formula, space group, functional, result
tetragonal RuNbSrAs2, I-4m2, r²SCAN, shear modulus 20.0 GPa; Young's modulus 55.7 GPa; Poisson ratio 0.39; density 6.75 g/cm³; hydrostatic bulk modulus 84.3 GPa; universal anisotropy index 1.1
orthorhombic PtZrHf, Pnma, r²SCAN, colour CIELAB (L*) 75; colour CIELAB (a*) 1; colour CIELAB (b*) 6; colour CIELAB (C*) 6